First-principles data

Task: estimate the r2SCAN on HSE06 geometries result for Ni on Ti's site in anatase TiO2 (I41/amd) (charge +1, spin 1/2, about Cs symmetry, nucleus: Ti with 6 O at 1.93 to 1.98 Å, 5.55 Å from the atom with the most spin) (remark: hardly checked against measurements for such a metal; a lower, rearranged state exists; in a test radical the isotropic part was over 25% off the all-electron value).
Answer: A_iso(⁴⁷Ti) 0.66 MHz and axial component of the ⁴⁷Ti hyperfine tensor, (A∥ − a_iso)/2 0.12 MHz